Calculated properties

HfTi2VO8 in Cm, S substituting for O (site 2 of 8), 1 in 32
functional: r2SCAN meta-GGA
total spin magnetic moment of the cell: 4 μ_B
highest spin magnetic moment among all atomic sites: 0.807 μ_B

Al4ScN5 in I-4m2, neutral Al vacancy (V_{Al}) (site 1 of 2), cell size N_atoms = 50
functional: r2SCAN meta-GGA
total spin magnetic moment of the cell: 3 μ_B
highest spin magnetic moment among all atomic sites: 0.626 μ_B

PdPbCs2Cl6 in Fm-3m, Cu-for-Pd substitution (Cu_{Pd}), 1 out of 4
functional: r2SCAN meta-GGA
remark: doubtful: the cells may be in different spin or electronic states, so their differences needn't come from the stated change
total spin magnetic moment of the cell: 5.912 μ_B

USbTe in P4/nmm, neutral Sb vacancy (V_{Sb}), cell size N_atoms = 24
functional: HSE06 hybrid DFT
remark: doubtful
total spin magnetic moment of the cell: 22.22 μ_B

HMnOCl in Cmc21, Zn-for-Mn substitution (Zn_{Mn}), 1 out of 8
functional: r2SCAN meta-GGA
total spin magnetic moment of the cell: 5 μ_B
highest spin magnetic moment among all atomic sites: 4.386 μ_B

tetragonal strontium titanate, Zn-for-Ti substitution (Zn_{Ti}), 1 out of 8
functional: DFT (PBEsol)
remark: doubtful
total spin magnetic moment of the cell: 0.331 μ_B
highest spin magnetic moment among all atomic sites: 0.017 μ_B

AgNCO in P21/m, Ru substituting for Ag, 1 in 8
functional: vdW-DF2
total spin magnetic moment of the cell: 3 μ_B
highest spin magnetic moment among all atomic sites: 2.420 μ_B

Zn5Mg3S8 in P3m1, N-for-S substitution (N_{S}) (site 5 of 8), 1 out of 24
functional: r2SCAN meta-GGA
remark: doubtful: the moment doesn't fit the electron count, so bands are partly filled on this k-mesh
total spin magnetic moment of the cell: 0.521 μ_B
highest spin magnetic moment among all atomic sites: 0.289 μ_B